formula & space group & system & theory & remark & result \\
\hline
BiTe & R-3m, #166 & biaxial ε_∥ = +2.25%, (0001) plane & PET-MAD-S 1.6 (machine-learned potential) & doubtful: it relaxed to a cell whose proportions differ from the given one's by over 8% & strain-induced change in total energy 2.563 meV atom⁻¹; average in-plane normal stress (+ tensile, − compressive) 0.460 GPa \\
rock-salt PbTe & Fm-3m, #225 & biaxial ε_∥ = -0.5%, (110) plane & MACE-MPA-0 (machine-learned potential) & - & strain-induced change in total energy 0.388 meV atom⁻¹; average in-plane normal stress (+ tensile, − compressive) -0.353 GPa \\
TiHfZr2O8 & Immm, #71 & biaxial ε_∥ = +0.8%, (001) plane & PET-MAD-S 1.6+D3(BJ) (machine-learned potential) & - & strain-induced change in total energy 2.834 meV atom⁻¹; average in-plane normal stress (+ tensile, − compressive) 4.630 GPa \\
In4PAs3 & Cmm2, #35 & biaxial ε_∥ = +2.4%, (100) plane & GFN1-xTB (tight binding) & - & strain-induced change in total energy 8.078 meV atom⁻¹; average in-plane normal stress (+ tensile, − compressive) 1.992 GPa \\
ZnTe & F-43m & +0.75% biaxial strain in the (001) plane & MACE-MPA-0 (machine-learned potential) & - & strain-induced change in total energy 0.566 meV atom⁻¹; average in-plane normal stress (+ tensile, − compressive) 0.403 GPa \\
Ti2ZrHfO8 & C222, #21 & biaxial ε_∥ = -1.5%, (001) plane & PET-OMat-S (machine-learned potential) & - & strain-induced change in total energy 3.549 meV atom⁻¹; average in-plane normal stress (+ tensile, − compressive) -2.915 GPa \\
Ag3As & Pmm2 & -1% biaxial strain in the (001) plane & PET-MAD-S 1.6 (machine-learned potential) & - & strain-induced change in total energy 1.151 meV atom⁻¹; average in-plane normal stress (+ tensile, − compressive) -1.065 GPa \\
InBPAs & P3m1, #156 & biaxial ε_∥ = -0.8%, (10-10) plane & PET-OMAD-S (machine-learned potential) & - & strain-induced change in total energy 1.488 meV atom⁻¹; average in-plane normal stress (+ tensile, − compressive) -1.516 GPa \\
spinel Cr2CoO4 & - & biaxial ε_∥ = -2.4%, (001) plane & rigid-ion Morse (force field) & - & strain-induced change in total energy 9.238 meV atom⁻¹; average in-plane normal stress (+ tensile, − compressive) -6.051 GPa \\
Mo6W & Fmmm, #69 & biaxial ε_∥ = +0.75%, (001) plane & EAM (force field) & - & strain-induced change in total energy 2.510 meV atom⁻¹; average in-plane normal stress (+ tensile, − compressive) 3.370 GPa \\
SiGeO4 & I41md & -1% uniaxial strain along [001] & DFT (PBEsol) & - & strain-induced change in total energy 1.424 meV atom⁻¹; σ_uniaxial (tensile > 0) -5.246 GPa \\
HfSiO4 & P-6m2, #187 & biaxial ε_∥ = +2%, (10-10) plane & r2SCAN+D3(BJ)-ATM & - & strain-induced change in total energy 6.775 meV atom⁻¹; average in-plane normal stress (+ tensile, − compressive) 2.416 GPa \\
SbSe3 & P4/mmm, #123 & shear strain of +5.4% between the [001] and [100] directions & PET-OMat-S (machine-learned potential) & - & strain-induced change in total energy 1.781 meV atom⁻¹; shearing stress 0.456 GPa \\
Co2CaO4 & Cmcm, #63 & -2.25% (001) biaxial strain, out-of-plane dimension fixed & MACE-MPA-0 (machine-learned potential) & - & strain-induced change in total energy 7.990 meV atom⁻¹; average in-plane normal stress (+ tensile, − compressive) -5.290 GPa \\
ZnMgCl4 & P-4m2, #115 & under uniaxial strain of +2% in the [110] direction, other dimensions fixed & rev-vdW-DF2 & - & strain-induced change in total energy 0.444 meV atom⁻¹; σ_uniaxial (tensile > 0) 0.610 GPa \\
AgMg2GaSe4 & Pmn21 & +2.4% biaxial strain in the (010) plane & CHGNet 0.3.0 (machine-learned potential) & - & strain-induced change in total energy 3.824 meV atom⁻¹; average in-plane normal stress (+ tensile, − compressive) 1.040 GPa \\
GeSn4 & R-3m, #166 & ε_[010] = +1.2%, uniaxial & GFN1-xTB (tight binding) & - & strain-induced change in total energy 0.798 meV atom⁻¹; σ_uniaxial (tensile > 0) 0.572 GPa \\
anatase-type ZrO2 & - & biaxial ε_∥ = +1%, (001) plane & r2SCAN meta-GGA & - & strain-induced change in total energy 2.369 meV atom⁻¹; average in-plane normal stress (+ tensile, − compressive) 2.628 GPa \\
Ga8Se5S3 & P3m1, #156 & +1% (0001) biaxial strain, out-of-plane dimension fixed & r2SCAN+D3(BJ) & - & strain-induced change in total energy 1.991 meV atom⁻¹; average in-plane normal stress (+ tensile, − compressive) 1.328 GPa \\
K2CuSb & Cmcm & -2% biaxial strain in the (001) plane & PET-OMAD-S (machine-learned potential) & - & strain-induced change in total energy 2.735 meV atom⁻¹; average in-plane normal stress (+ tensile, − compressive) -0.696 GPa \\
TiZrHfN3 & P3m1, #156 & +3% (0001) biaxial strain, out-of-plane dimension fixed & DFT (PBEsol) & - & strain-induced change in total energy 35.54 meV atom⁻¹; average in-plane normal stress (+ tensile, − compressive) 16.61 GPa \\
AgBiPCl & Pmn21 & +0.75% uniaxial strain along [100] & PBE+D3(BJ) & - & strain-induced change in total energy 0.230 meV atom⁻¹; σ_uniaxial (tensile > 0) 0.421 GPa \\
SnSi2O6 & C2, #5 & ε_[100] = -3%, uniaxial & DFT (PBEsol) & - & strain-induced change in total energy 1.506 meV atom⁻¹; σ_uniaxial (tensile > 0) -1.113 GPa \\
ZnMn6GeC2 & P4/mmm, #123 & shear strain of +6.75% between the [100] and [001] directions & PET-OMat-S (machine-learned potential) & - & strain-induced change in total energy 8.681 meV atom⁻¹; shearing stress 3.694 GPa \\
SnRbCsI6 & F-43m, #216 & biaxial ε_∥ = +1.5%, (111) plane & DFT (PBEsol) & - & strain-induced change in total energy 1.317 meV atom⁻¹; average in-plane normal stress (+ tensile, − compressive) 0.315 GPa \\
LiNa2ClBr2 & P3m1, #156 & biaxial ε_∥ = -3%, (0001) plane & DFT (PBE) & - & strain-induced change in total energy 6.336 meV atom⁻¹; average in-plane normal stress (+ tensile, − compressive) -1.444 GPa \\
Si4GeC3 & P-43m, #215 & -3% (110) biaxial strain, out-of-plane dimension fixed & DFT (PBE) & doubtful & strain-induced change in total energy 31.09 meV atom⁻¹ \\
Mg4S3Te & Pm, #6 & ε_[010] = +0.75%, uniaxial & PET-MAD-S 1.6 (machine-learned potential) & - & strain-induced change in total energy 0.240 meV atom⁻¹; σ_uniaxial (tensile > 0) 0.387 GPa \\
3C-SiC & F-43m & +1.2% uniaxial strain along [001] & GFN1-xTB (tight binding) & - & strain-induced change in total energy 1.243 meV atom⁻¹; σ_uniaxial (tensile > 0) 2.957 GPa \\
matlockite (PbFCl) & P4/nmm, #129 & biaxial ε_∥ = -0.75%, (001) plane & CHGNet 0.3.0 (machine-learned potential) & - & strain-induced change in total energy 0.404 meV atom⁻¹; average in-plane normal stress (+ tensile, − compressive) -0.344 GPa \\
CoTi & Pm-3m, #221 & biaxial ε_∥ = -3%, (001) plane & PET-OMat-S (machine-learned potential) & not the ground state & strain-induced change in total energy 11.50 meV atom⁻¹; average in-plane normal stress (+ tensile, − compressive) -3.392 GPa \\
AlCoMnTa & F-43m, #216 & ε_[110] = +0.75%, uniaxial & MACE-MPA-0 (machine-learned potential) & - & strain-induced change in total energy 0.619 meV atom⁻¹; σ_uniaxial (tensile > 0) 2.026 GPa \\